First-principles data

r²SCAN+rVV10 gives EtCOOH adsorbed on TiN(111), with a full layer of O in the places of the next N (non-dissociative adsorption, θ = 1.08 nm⁻²) (remark: an idealized termination; at best metastable, as a reacted form is lower in r2SCAN+rVV10; a bond of the surface opens) a net charge of the adsorbed species by Bader partitioning of 0.09 e and a change in work function on adsorption (ΔΦ) of -2.43 eV. HSE06 ΔSCF on r²SCAN geometries gives an O atom (of a hydroxyl; neighbours Ga at 1.91 Å (which has 4 O), Zn at 1.92 Å (4 O); H at 0.988 Å; 0.99 Å from the defect) at interstitial H (charge +1; as a hydroxyl; nearest metals Zn at 2.2 Å, Ga at 2.5 Å, Ga at 2.8 Å, Zn at 2.8 Å and In at 3.0 Å) in amorphous multicomponent oxide with In, Ga and Zn cations in a mole ratio of 3:1:2 (remark: a learned potential made the glass; without the cell's charged background, about 0.2 eV higher per unit of positive charge) an E_B(O 1s) − ⟨E_B(O 1s, defect-free film)⟩ of 1.70 eV. DFT-r2SCAN gives antipolar orthorhombic (Pbca) ZrO2 with Al on 6.25% of the cation sites, Ga on 6.25% of the cation sites and compensating vacancies on 3.12% of the O sites (stress-free, one quasi-random Zr28Al2Ga2O62 cell) (remark: not checked against measurements; the polar phase is strongly distorted) a total energy difference with respect to the polar Pca2_1 polymorph of 34.3 meV per formula unit. RPBE on rescaled r²SCAN geometries predicts that an isolated 1.11 nm thick (111) slab of Ir (Fm-3m, no. 225) (slab of 5 atomic layers, ordered N adlayer (7.8 atoms/nm²) on the top surface, 300 K, transport along [10-1]) (remark: not checked against measurements) has a Sharvin conductance per unit width with E_F shifted by -0.2 eV of 19.8 G₀/nm, a Sharvin conductance per unit width with E_F shifted by -0.1 eV of 20.6 G₀/nm, a Sharvin conductance per unit width with E_F shifted by +0.1 eV of 19.4 G₀/nm and a Sharvin conductance per unit width with E_F shifted by +0.2 eV of 20.0 G₀/nm. HISS predicts that manganese replacing zinc in ZnO (M_tot = 3 μ_B at q = +2, M_tot = 4 μ_B at q = +1) (remark: such values missed their lab check) has a vertical optical emission energy, conduction band to defect, charge +2 before capture of 1.80 eV and an E_opt (vertical), hole photoionization to the valence band from charge +2 of 1.66 eV. r²SCAN-D4//ωB97X-D3(BJ) (ωB97X-V for some structures) gives the gas-phase addition MoO2(acac)2 + H2 → Mo(acac)2(OH)2 (acac: acetylacetonate) (remark: not checked against measurements) an enthalpy of reaction at 298 K of -0.5 kJ/mol. r²SCAN+rVV10//rev-vdW-DF2 gives the reaction Rh(EtCp)* → Rh* + (EtCp)* on Rh(211) (remark: this method puts whole depositions too far uphill; the slab's lower magnetic state isn't used) a Δ_rE for separately adsorbed species of 0.14 eV. ωB97M-V/C-PCM//B3LYP-D4 with no outer waters gives the reaction of [Hf(OH)2(H2O)6]²⁺ with NH3 in water to give [Hf(NH3)(OH)2(H2O)5]²⁺ and H2O (remark: not checked against measurements, and ωB97M-V/SMD's mean absolute error on binding constants is 8.1 log units) a logarithm of the equilibrium constant (log_10 K) at 25 °C of 3.5.